Simulation summary

SiO2(101) (α-cristobalite, 4.9 single silanols/nm²), band of the Si-O stretch of O bonded to Hf and Si (mixed with the Hf-O stretch of O bonded to Hf and Si; one mode per cell) at the reacting site before the step O-Hf(OMe)3* → O-HfH(OMe)2* + H2C=O (earlier: Hf(OMe)4 monomer binds at O-H and loses OMe as MeOH), 1.6 nm² surface cell | GGA-PBEsol (remark: not checked against measurements) | IR intensity per cell from the dynamic dipole normal to the surface 460 km/mol